Computed values

r2SCAN+SOC predicts that a (10-10) slab of Mg₃La₃Au₂In [P-62m] (film thickness 19.6 Å) (remark: doubtful: it includes the strain energy of another functional's geometry) has a γ_surf of 1.04 J m-2.